Relaxed structures from a DFT study of these cases:
- solid Fe(C11H11ClSi) (C11H11ClSi has SMILES C[Si](Cl)(c1ccc[cH-]1)c1ccc[cH-]1); molecular crystal
- gaseous Fe(C11H11ClSi) (C11H11ClSi has SMILES C[Si](Cl)(c1ccc[cH-]1)c1ccc[cH-]1)

They can include metastable forms, forms that only their symmetry keeps from distorting, and reference structures, such as a clean host or a free molecule. Many lattices were held, and may come from another functional.

The crystal (Fe(C11H11ClSi)), relaxed in rev-vdW-DF2 with the lattice free:
{"group": "Cc", "cell": {"a": 13.406, "b": 10.125, "c": 7.767, "beta": 95.64}, "sites": [["C", "4a", 0.0279, 0.3212, 0.9776], ["C", "4a", 0.056, 0.4326, 0.0855], ["C", "4a", 0.1141, 0.2803, 0.896], ["C", "4a", 0.1372, 0.1084, 0.3084], ["C", "4a", 0.1595, 0.4605, 0.0706], ["C", "4a", 0.164, 0.2216, 0.4135], ["C", "4a", 0.1983, 0.3662, 0.953], ["C", "4a", 0.211, 0.0929, 0.1881], ["C", "4a", 0.2543, 0.2764, 0.3587], ["C", "4a", 0.2853, 0.198, 0.2163], ["C", "4a", 0.3736, 0.1815, 0.8535], ["Cl", "4a", 0.4251, 0.4366, 0.0976], ["Fe", "4a", 0.148, 0.2735, 0.1554], ["H", "4a", 0.0079, 0.4864, 0.1665], ["H", "4a", 0.0721, 0.0457, 0.3188], ["H", "4a", 0.117, 0.1949, 0.8113], ["H", "4a", 0.1225, 0.26, 0.5162], ["H", "4a", 0.2036, 0.4648, 0.6448], ["H", "4a", 0.2092, 0.0183, 0.0865], ["H", "4a", 0.2909, 0.3667, 0.4082], ["H", "4a", 0.3237, 0.0965, 0.8213], ["H", "4a", 0.3804, 0.239, 0.7347], ["H", "4a", 0.4483, 0.1434, 0.9001], ["H", "4a", 0.4541, 0.2243, 0.4589], ["Si", "4a", 0.3229, 0.2867, 0.0196]]}

A free molecule (11 C, 1 Cl, 1 Fe, 11 H and 1 Si atoms), relaxed in rev-vdW-DF2:
25
pbc="F F F"
H -1.354 -2.785 2.402
H -0.876 -3.047 0.704
H -2.584 -2.731 1.107
H -0.13 2.572 -2.383
H 0.671 0.141 -3.281
H 2.479 2.457 0.364
H 3.315 0.024 -0.498
H -1.743 2.189 -0.248
H -0.445 -1.745 -1.709
H 0.247 2.101 1.848
H 1.608 -1.836 0.454
Cl -2.525 0.424 2.416
C -1.546 -2.474 1.364
C -0.418 1.609 -1.968
C 0.007 0.327 -2.44
C 2.009 1.502 0.587
C 2.449 0.219 0.131
C -1.292 1.404 -0.853
C -0.606 -0.671 -1.617
C 0.842 1.31 1.394
C 1.554 -0.767 0.657
C -1.421 -0.021 -0.6
C 0.523 -0.107 1.447
Si -1.257 -0.646 1.167
Fe 0.494 0.553 -0.446
